formula; space group; case; functional; mean density of states in a window of roughly ±0.2 eV centred on E_F [states/eV per atom]
MoGeSi; P4/nmm; (101) surface, 12.4 Å film; DFT (PBEsol); 0.390
Au5Ag2; C2/c; (001) surface, 7.5 Å film; rev-vdW-DF2; 0.312